First-principles data

Crystal & Space group & Functional & Calculated electronic band gap [eV] \\
\hline
GeSbSe$_{2}$Br & R3m & r²SCAN+rVV10 & 0.6 \\
antiperovskite Ca$_{3}$PbO & - & HSE & 0.4 \\